First-principles data

SevenNet-l3i5 (machine-learned potential) gives cubic BaAl2 [Fd-3m] a longitudinal acoustic velocity (polycrystalline average) of 4.146 km s⁻¹, a polycrystalline transverse sound velocity of 2.099 km s⁻¹ and a θ_D from elastic constants of 235.9 K. PBE+D3(BJ) gives trigonal ordered Hf0.5Zr0.5S0.5Se1.5 [P3m1] (under biaxial strain of +0.75% in the (0001) plane) an average volume per atom of 23.9 A^3/atom. PBE predicts that tetragonal NaCuCl2 [P4/mmm] has a Voigt–Reuss–Hill shear modulus of 13.84 GPa, a modulus of elasticity (Hill average) of 36.88 GPa, an elastic stiffness constant C11 of 55.41 GPa, an elastic stiffness constant C12 of 30.79 GPa and an elastic stiffness constant C13 of 25.68 GPa. GFN1-xTB (tight binding) gives trigonal ordered Ge0.25Si0.75 [P3m1] a lowest q = 0 optical phonon frequency ν_opt (minus sign if imaginary) of 76.36 cm⁻¹.